DFT results

HSE06 on r2SCAN geometries gives a Ga atom (bonded to 4 O at 1.83 to 1.90 Å) in Ga-Zn-O in the amorphous phase (Ga:Zn at. ratio 2:1) (defect-free, quenched sample 4) (remark: such values missed their lab check; a learned potential made the glass) a C_Q(⁷¹Ga) of 20.0 MHz.
LAK on r2SCAN geometries gives a Ga atom (bonded to 5 O; 3.13 Å from the defect) at an O vacancy holding two H (charge +2; as one H on metal and a hydroxyl; the missing O was bonded to 3 Ga; nearest metals Ga at 1.8 Å, Ga at 1.8 Å, Ga at 2.3 Å, Ga at 2.9 Å and Ga at 3.3 Å) in Ga2O3 with an amorphous structure (remark: such values missed their lab check; a learned potential made the glass) a C_Q(⁷¹Ga) of -18.0 MHz.
LAK on r2SCAN geometries gives a Ga atom (bonded to 5 O; 2.78 Å from the defect) at interstitial H (charge -1; as a hydroxyl; nearest metals In at 2.6 Å, In at 2.6 Å, In at 2.6 Å, Ga at 2.8 Å and In at 2.9 Å) in In-Ga-O in the amorphous phase (In:Ga at. ratio 2:1) (remark: such values missed their lab check; a learned potential made the glass; it may ionize in a larger cell; metals trap two of the electrons, and in HSE06 such forms are almost never as stable as charge +1) a C_Q(⁷¹Ga) of -6.5 MHz.
HSE06 on r2SCAN geometries predicts that a Ga atom (bonded to 5 O; 3.39 Å from the defect) at an O vacancy holding one H (charge -1; as H on metal; the missing O was bonded to 3 Ga; nearest metals Ga at 1.8 Å, Ga at 1.8 Å, Ga at 2.6 Å, Ga at 3.4 Å and Ga at 3.5 Å) in In-Ga-O in the amorphous phase (In:Ga at. ratio 1:5) (remark: such values missed their lab check; a learned potential made the glass; metals trap two of the electrons, and in HSE06 such forms are almost never as stable as charge +1; includes a lasting rearrangement of the glass) has a C_Q(⁷¹Ga) of 28.8 MHz.
r2SCAN meta-GGA predicts that a Ga atom (bonded to 5 O at 1.82 to 2.31 Å) in amorphous Ga-Zn oxide (Ga:Zn = 5:1) (defect-free, quenched sample 4) (remark: such values missed their lab check; a learned potential made the glass) has a C_Q(⁷¹Ga) of 23.6 MHz and an EFG asymmetry parameter η of 0.23.
r2SCAN meta-GGA gives a Ga atom (bonded to 5 O at 1.86 to 2.34 Å) in amorphous In-Ga oxide (In:Ga = 1:2) (defect-free, quenched sample 6) (remark: such values missed their lab check; a learned potential made the glass) a C_Q(⁷¹Ga) of -11.5 MHz and an EFG asymmetry parameter η of 0.85.
HSE06 on r2SCAN geometries predicts that a Ga atom (bonded to 4 O at 1.83 to 1.87 Å) in amorphous phase of In-Ga-Zn-O with 1:2:1 cation stoichiometry (defect-free, quenched sample 8) (remark: such values missed their lab check; a learned potential made the glass) has a C_Q(⁷¹Ga) of 12.6 MHz.
r2SCAN meta-GGA predicts that a Ga atom (neighbours O at 1.80, 1.91, 1.98, 2.03 and 2.09 Å; nearest metal Ga at 2.99 Å; 2.48 Å from the defect) at interstitial H (charge +1; as a hydroxyl; nearest metals Zn at 2.5 Å, Ga at 2.5 Å, Zn at 2.5 Å, Zn at 2.6 Å and Ga at 2.8 Å) in Ga-Zn-O in the amorphous phase (Ga:Zn at. ratio 1:1) (remark: such values missed their lab check; a learned potential made the glass; includes a lasting rearrangement of the glass) has a C_Q(⁷¹Ga) of -12.5 MHz and an EFG asymmetry parameter η of 0.84.